Simulation summary

Calculations on NbTi2Si2Ge (space group P2/m) ((001) biaxial strain, ε = +4.5%) with rSCAN yield a theoretical band gap of 0.00 eV.
Calculations on W2MoS6 (space group P3m1) (+3% biaxial strain in the (0001) plane) with PBE0@PBE yield a theoretical band gap of 1.49 eV.
Calculations on double perovskite Ba2ScNbO6 (space group Fm-3m) with PBEsol yield a theoretical band gap of 2.75 eV.
Calculations on cubic PbZrO3 (space group Pm-3m) (Pm-3m starting model) with revPBE yield a theoretical band gap of 2.41 eV.
With optB88-vdW+U, we obtain for tetragonal rutile VO2 a theoretical band gap of 0.00 eV. As measured, VO2 (phase not stated) has a band gap of 0.61 eV (semiconducting phase, from analysis of transport data, electrical measurements).
Calculations on W3MoO12 (space group I4mm) (-1.6% uniaxial strain along [110]) with HSE06@PBE yield a theoretical band gap of 1.98 eV.
With HSE06, we obtain for MnPS3 (space group C2/m) a theoretical band gap of 2.75 eV. As measured, it has an optical gap of 3.0 eV (monoclinic).
Calculations on NiFe (space group P4mm) with LDA yield a theoretical band gap of 0.00 eV.